tetragonal sodium sulfide (Na2S) (P4_2/mnm, no. 136) by DFT (r2SCAN) -> density ρ 1.58 g/cm³, ΔE vs. competing phases 106 meV per atom, E_coh 2.87 eV atom⁻¹ [experimental value: Na2S (Fm-3m): density = 1.856 g/cm³ (293 K); Na2S (antifluorite, Fm-3m): cohesive energy = 207.4 kcal/mol, or 2.998 eV per atom]
EuSO4 (P4/n) by r²SCAN+rVV10 -> density ρ 5.55 g/cm³, ΔE vs. competing phases 81 meV per atom, E_coh 5.15 eV atom⁻¹ [experimental value: EuSO4 (BaSO4 type, Pnma): density = 5.38 g/cm³ (X-ray diffraction)]
monoclinic WCoMgCl7 (P2/c, no. 13) by r²SCAN+U+rVV10 -> density ρ 3.25 g/cm³, ΔE vs. competing phases 39 meV per atom
Bi2MnTe4 (R-3m) by r²SCAN+rVV10 -> density ρ 7.30 g/cm³, ΔE vs. competing phases 4 meV per atom, E_coh 2.99 eV atom⁻¹
trigonal nickel perrhenate (NiRe2O8) (P-3m1, no. 164) by r²SCAN+U -> density ρ 5.29 g/cm³, ΔE vs. competing phases -117 meV per atom
rhombohedral CuLa2Br (R-3m, no. 166), nonmagnetic calculation by DFT (r2SCAN) -> density ρ 5.94 g/cm³, E_coh 4.09 eV atom⁻¹, DOS at E_F 0.86 per eV per atom
rhombohedral ZrHfLiN3 (R-3m, no. 166) by DFT (r2SCAN) -> density ρ 7.77 g/cm³
trigonal Au3CsSe2 (P-3m1, no. 164) by DFT (r2SCAN) -> density ρ 7.75 g/cm³, ΔE vs. competing phases -31 meV per atom, E_coh 3.20 eV atom⁻¹
Ti3VAl2C2 (P3m1) by DFT (r2SCAN) -> density ρ 4.26 g/cm³, ΔE vs. competing phases 8 meV per atom, E_coh 5.88 eV atom⁻¹, DOS at E_F 0.43 per eV per atom
rhombohedral CoLaH6 (R-3m, no. 166) by DFT (r2SCAN) -> density ρ 5.02 g/cm³, ΔE vs. competing phases -57 meV per atom, E_coh 3.30 eV atom⁻¹
trigonal Si4B28O29S14 (P3, no. 143) by r²SCAN+rVV10 -> density ρ 2.36 g/cm³, E_coh 6.11 eV atom⁻¹
hexagonal potassium telluride (K2Te) (P6_3/mmc, no. 194) by DFT (r2SCAN) -> density ρ 3.02 g/cm³, ΔE vs. competing phases 38 meV per atom, E_coh 2.51 eV atom⁻¹ [experimental value: K2Te (Fm-3m): cohesive energy = 2.52 eV per atom (heats of formation); K2Te (fluorite, Fm-3m): density = 2.52 g/cm³ (pycnometric)]
cubic RuLa (Pm-3m, no. 221) by DFT-PBE -> density ρ 8.82 g/cm³, E_coh 5.51 eV atom⁻¹, DOS at E_F 0.75 per eV per atom
tetragonal Yb2CsBr5 (I4/mcm, no. 140) by r²SCAN+rVV10 -> density ρ 5.87 g/cm³, ΔE vs. competing phases 23 meV per atom, E_coh 3.74 eV atom⁻¹
monoclinic CrLiSi2O6 (C2/c, no. 15) by r²SCAN+U -> density ρ 3.43 g/cm³, ΔE vs. competing phases -8 meV per atom
monoclinic LuBaF5 (C2/c, no. 15) by DFT (r2SCAN) -> density ρ 4.67 g/cm³, ΔE vs. competing phases 122 meV per atom, E_coh 5.75 eV atom⁻¹